DFT results

CoNi2Zn (space group P4/mmm), (110) surface, 3.6 Å film by r²SCAN => electronic density of states near the Fermi level (within about 0.2 eV) 0.786 states/eV per atom, electron spin polarization in an energy window around EF -55.88 %, largest on-site spin moment 2.020 μ_B
monoclinic V₃Mo₅N₈ (space group P2/m), Va(Mo)× center (site 1 of 4), 32 atoms per supercell by rMS-RPBEl => electronic density of states near the Fermi level (within about 0.4 eV) 0.406 states/eV per atom
tetragonal SrPb₃Ba₂B₂N₆ (space group I4mm) by vdW-DF3-opt1 => cell volume per atom 18.7 A^3/atom
tetragonal ordered Sc₀.₅Al₀.₅N (space group P4̄m2) by GGA-PBEsol => K0 169 GPa
monoclinic LSO (Lu₂SiO₅) (space group P2₁/c), Ga(Si) center, 1/4 substitution by r²SCAN => substitutional energy 5.62 eV
tetragonal Ta₈Ru (space group I4/mmm), (110) slab, slab thickness = 20.7 Å by BEEF-vdW => electronic density of states near the Fermi level (within about 0.2 eV) 0.998 states/eV per atom
monoclinic Sn₂Ge₆Se₇Te (space group Pm), V(Ge)× center (site 3 of 6), 32 atoms per supercell by PBE0 (remark: doubtful: the cells may differ in a second way, such as a distortion that only some of them made, so their differences needn't come from the stated change) => calculated largest Eg near the Fermi energy 0.713 eV, calculated energy of the lowest unoccupied state relative to the highest occupied state 0.713 eV
orthorhombic cobalt diselenide (space group Pnnm) by optPBE-vdW => electronic density of states near the Fermi level (within about 0.4 eV) 0.741 states/eV per atom